Simulation summary

r2SCAN gives Sr₄Sc₂C (space group I4₁/amd) (pressurized to 1.5 GPa) a volume of 35 Å³ per atom.

SCAN predicts that ZrSe (space group P-62m) (remark: doubtful: it includes the strain energy of another functional's geometry) has a ΔEf of -1.2 eV per atom.

SevenNet-0 (machine-learned potential) predicts that MgLa2SiS6 (space group R-3) has a bulk modulus B0 of 61 GPa.

OFR2 predicts that PbMoF₆ (space group I4/m) has a total magnetic moment per atom of 0.2 μB per atom.

MVS gives Ca₅P₈ (space group C2/m) (-1% isotropic strain within the (001) plane) a hole conductivity effective mass (directional harmonic mean) of 0.630 m_0.

HSE06 predicts that CuPbMg₂O₄ (space group Pmm2) has a total magnetic moment per atom of 0.1 μB per atom.

r2SCAN gives Al₅MoRh₄ (space group P4/mmm) a D_calc of 7.853 g/cm^3, an average nearest-neighbor distance of 2.587 Å, an a of 2.966 Å, a c lattice constant of 15.44 Å and a mean radius of the first coordination shell around the aluminum site of 2.759 Å.

mBEEF predicts that Sc₃Te₂Se₂ (space group C2/m) has a density of states N(E) averaged over approximately EF ± 0.2 eV of 0.353 states/eV per atom.

HSE06 gives Nb₄W₂CoCu (space group R-3m) a density of states N(E) averaged over approximately EF ± 0.2 eV of 0.502 states/eV per atom, a spin polarization ratio near the Fermi energy of 18.79 % and a largest local spin magnetic moment μ_spin of 1.926 Bohr magnetons.

MACE-MPA-0 (machine-learned potential) predicts that MoPdNi₂Ge₂ (space group P4mm) has a lowest zone-center optical phonon frequency (negative if imaginary) of 93.71 1/cm.

PBEsol gives MnZn₃S₂Te₂ (space group R-3m) a volume of 19 Å³ per atom.

WC gives Ti₂Ni₇ (space group Fmmm) a density of states N(E) averaged over approximately EF ± 0.2 eV of 1.010 states/eV per atom.

r2SCAN predicts that Ba3HfZr2As6 (space group C2/m) (on the lattice of Ba3HfZr2P6) has an average nearest-neighbor distance of 2.824 Å and an average nearest-neighbor distance at the 3-coordinate As site of 2.724 Å.

PBEsol predicts that CoAl₆Ge₂ (space group P-62c) (remark: doubtful: a label or description may not fit the structure that was computed) has an energy measured from that of the P-62m ordering with an unlike-pair fraction of 50% of 171.8 meV/atom.

r2SCANh gives CaZrO₃ (space group R-3c) a calculated band gap Eg of 5.4 eV.

EAM (force field) predicts that TiCu6Al (space group Pmm2) (remark: doubtful: it relaxed to a cell whose proportions differ from the given one's by over 8%) has a volume of 13 Å³ per atom.

revTPSS gives Cs₂PtBi₂ (space group Cmcm) a calculated band gap Eg of 0.4 eV.

BEEF-vdW predicts that WV₂SnS₈ (space group P2/m) (remark: doubtful: it relaxed to a cell whose proportions differ from the given one's by over 8%) has a total magnetic moment per atom of 0.2 μB per atom.

r2SCAN gives Sr₂PbO₂S₂ (space group C2/m) a volume of 21 Å³ per atom.

SOGGA predicts that Ba4Zn6TlSiSn8 (space group I-42m) (remark: doubtful: it includes the strain energy of another functional's geometry) has a ΔEf of -0.4 eV per atom.

TPSS predicts that Ti (space group P6/mmm) has an average electron speed at the Fermi level of 2.201 10⁵ m/s.

MACE-MPA-0 (machine-learned potential) predicts that Y2SbTe (space group Fd-3m) has a volume of 30 Å³ per atom.

r2SCAN gives SrPbIn₂Al₂Te₈ (space group P422) an elastic modulus C13 of 13.39 GPa, an elastic modulus C33 of 65.60 GPa, an elastic modulus C44 of 14.01 GPa, a ν_VRH of 0.265, a polycrystalline longitudinal elastic wave velocity vl of 2.890 km/s and a transverse sound velocity vt of the polycrystalline aggregate of 1.633 km/s.

MS-PBEl gives Ag₂Ge₃ (space group P6₃/mmc) a ΔEf of 0.2 eV per atom.